Simulation summary

SiO2: α-quartz with 1 C, 1 Na and 1 O added, in charge state +1, structure f7f709
functional: r2SCAN
energy difference ΔE with respect to the starting configuration: -0.19 eV

Si: the Si(001) surface with 3 Cl, 1 P and 1 Si added, structure b2b2f3
functional: PBEsol
energy difference ΔE with respect to the starting configuration: -0.08 eV

HfO2: monoclinic HfO2 with 1 C and 2 F added, structure ebe9c8
functional: r2SCAN
energy difference ΔE with respect to the starting configuration: -3.27 eV

ZrO2: monoclinic ZrO2 with 2 C and 1 Y added, and 1 Zr removed, in charge state −1, structure 1041e8
functional: PBEsol
energy difference ΔE with respect to the starting configuration: -3.56 eV

TiN: the TiN(001) surface with 1 O, 1 Si, 2 Ti and 2 H added, and 1 N removed, structure 65dc63
functional: PBEsol
energy difference ΔE with respect to the starting configuration: 0.54 eV

GaAs: GaAs with 1 As, 1 Zn and 1 H added, and 2 Ga removed, in charge state −2, structure 18fff3
functional: PBEsol
energy difference ΔE with respect to the starting configuration: 0.02 eV

InSe: monolayer InSe with 2 O added and 1 Se removed, structure b00c99
functional: r2SCAN
energy difference ΔE with respect to the starting configuration: -1.60 eV

SiC: 4H-SiC with 2 Al and 3 C added, and 2 Si removed, in charge state −1, structure b40487
functional: PBEsol
energy difference ΔE with respect to the starting configuration: -8.06 eV

Al2O3: α-Al2O3 with 1 C, 2 O and 2 H added, and 1 Al removed, in charge state −1, structure 4f4a2e
functional: r2SCAN
energy difference ΔE with respect to the starting configuration: -2.90 eV

GaN: GaN with 2 C and 1 Si added, and 1 Ga and 1 N removed, in charge state +2, structure 7ff24a
functional: PBEsol
energy difference ΔE with respect to the starting configuration: -0.31 eV

AlN: AlN with 1 C and 2 O added, and 2 N removed, structure bcf5d7
functional: PBEsol
energy difference ΔE with respect to the starting configuration: -0.04 eV

MgO: MgO with 1 C, 1 O and 3 H added, and 1 Mg removed, in charge state +1, structure 5744d7
functional: PBEsol
energy difference ΔE with respect to the starting configuration: 0.52 eV

MoSe2: monolayer MoSe2 with 1 F, 1 Mo and 1 O added, and 1 Se removed, structure da97a2
functional: PBEsol
energy difference ΔE with respect to the starting configuration: -0.35 eV

Ge: germanium with 4 O and 1 Sn added, and 1 Ge removed, structure 73fcb7
functional: PBEsol
energy difference ΔE with respect to the starting configuration: -0.68 eV